First-principles data

W2MoSi4Ge2 (C2) by RPBE → theoretical gap between filled and empty levels 0.000 eV
r-boron nitride (R3m), 2D form, 2 layers by DFT-LDA (remark: doubtful) → ionization potential 6.1 eV
hafnium titanate (HfTiO4) (P21212), neutral Hf vacancy defect, 24-atom cell, from the pure elements by GGA-PBE (remark: doubtful: it includes the strain energy of another functional's geometry) → defect formation energy 16.2 eV
GaAlS3 (Cc) by PET-MAD-S 1.6 (machine-learned potential) (remark: without LO-TO splitting) → top optical phonon 496 cm⁻¹
AlGaO3 (R3c) by PBE+D4 (remark: doubtful: it includes the strain energy of another functional's geometry) → energy of formation -2.5 eV per atom
(100) HInO2 surface (Pmn21), 10.0 Å film by SevenNet-l3i5 (machine-learned potential) → surface energy 1.1 J/m²
BaSrZr2O6 (P4/mmm) by GGA-PBEsol → density 5.839 g/cm³, lattice constant c 4.151 Å, mean distance from Zr to its 6 nearest neighbours 2.076 Å
BaSrCoMnO5 (Pmmm) by HSE06 hybrid DFT → net moment 0.7 μB per atom
beta-tellurium trioxide, N at the O position, 1 in 24 by GGA-PBE → lattice constant a 5.056 Å, lattice constant c 13.27 Å, mean distance from the doped site to its 2 nearest neighbours 2.053 Å, change in volume per atom 0.624 %
K2PdBr3Cl (Amm2) by GGA-PBEsol (remark: doubtful) → static permittivity 6
Co2NiSi6 (I4/mmm), neutral Si interstitial, 45-atom cell by GGA-PBE → density of states within about 0.4 eV of the Fermi level 0.216 states/eV per atom
Cd10Se8TeS (C222) by r2SCAN meta-GGA (remark: doubtful: it includes the strain energy of another functional's geometry) → energy of formation -0.7 eV per atom
Hf2TiN3 (C2/m), O at the N position (site 2 of 2), 1 in 15 by GGA-PBEsol → lattice constant a 5.413 Å, lattice constant b 9.340 Å, lattice constant c 3.130 Å, mean distance from the doped site to its 6 nearest neighbours 2.279 Å, change in volume per atom 0.013 %
(11-20) Sc2OSSe surface (P63mc), 5.3 Å film by DFT-LDA → ionization potential 5.2 eV
lithium iodide (LiI), slab cut parallel to the (001) plane, about 15 Å thick, with Ag for the outermost Li by GGA-PBEsol → electron affinity 4.2 eV
(11-20) GaAl4P2Sb3 surface (R3m), 8.3 Å film by PBE+D3 → electron affinity 4.0 eV